Computed values

BN (F-43m), Be on B's site next to a vacancy of N, charge +1, spin 1/2, about C3v symmetry, nucleus: B with 4 N at 1.55 to 1.61 Å, 2.4 Å from the atom with the most spin, mean of 3 alike / r2SCAN on HSE06 geometries (remark: in a test radical the isotropic part was over 25% off the all-electron value) / isotropic hyperfine parameter a for ¹¹B 4.55 MHz / b(¹¹B) (A∥ = a + 2b) 0.86 MHz
wurtzite AlN (P63mc), B on Al's site next to O on N's site, charge 0, spin 1/2, about Cs symmetry, nucleus: B with 3 N at 1.59 to 1.60 Å and 1 Al at 2.46 Å, part of the defect and with the most spin / r2SCAN on HSE06 geometries (remark: in a test radical the isotropic part was over 25% off the all-electron value) / isotropic hyperfine parameter a for ¹¹B 147 MHz / b(¹¹B) (A∥ = a + 2b) 34.9 MHz
α-quartz SiO2 (P3221), B on Si's site next to interstitial Na, charge +1, spin 1/2, about C1 symmetry, nucleus: B with 3 O at 1.35 to 1.39 Å, part of the defect, 2.57 Å from the atom with the most spin / HSE06 (remark: not fully relaxed; in a test radical the isotropic part was over 25% off the all-electron value) / isotropic hyperfine parameter a for ¹¹B -0.37 MHz / b(¹¹B) (A∥ = a + 2b) 1.13 MHz